Calculated properties

* HT-TiPtGe (Pnma): r2SCAN+SOC (remark: The undoped crystal's own electrons and holes change the coefficient by 10 μV/K or more up to 10²⁰ per cm³ at 300 K, up to 10²¹ at 600 K and up to 10²¹ at 900 K, and the second set's often at heavier doping and lower temperature too. Those values hang on the overlap, and on giving electrons and holes the same relaxation time. HSE06 gives these bands no gap) undoped conductivity over relaxation time (300 K) 12 ×10¹⁸ per Ω m s, undoped conductivity over relaxation time (600 K) 20 ×10¹⁸ per Ω m s, undoped conductivity over relaxation time (900 K) 27 ×10¹⁸ per Ω m s
* rhombohedral perovskite CsGeCl$_{3}$: r2SCAN+rVV10 and r2SCAN largest longitudinal e 0.50 C/m², largest longitudinal d 13.1 pC/N, largest shear d 15.2 pC/N, size of hydrostatic d 26.4 pC/N, largest longitudinal g 132 mV m/N, largest thickness coupling k2 9.5 %
* CuAu-I GaAlAs$_{2}$, 2p3/2 core orbital of gallium: HSE binding energy from the valence band top 1113.56 eV
* CaNi$_{3}$(CO$_{3}$)$_{4}$ (R32): r2SCAN+U formation energy -1.74 eV/atom
* CrSbO5 (C2/c): r2SCAN+U magnetic moment 0.00 μB/atom
* ScNbNi$_{2}$Sn$_{2}$ (R3m): r²SCAN electronic permittivity 20.9, ionic permittivity 5.78, refractive index 4.57, birefringence 0.157, reflectance below the gap 0.411, electronic polarisability 22.7 Å³ per formula unit
* MgZnSnO$_{4}$ (Imma): r²SCAN strongest infrared line 421 cm-1, strongest infrared line's intensity 1206 km/mol, total infrared intensity 4104 km/mol, highest polar longitudinal frequency 695 cm-1
* alpha-PbF2 (Pnma), holes: HSE06+SOC highest power factor over relaxation time (300 K) 12 ×10¹⁰ W/(m K² s), highest power factor over relaxation time (600 K) 32 ×10¹⁰ W/(m K² s), highest power factor over relaxation time (900 K) 45 ×10¹⁰ W/(m K² s)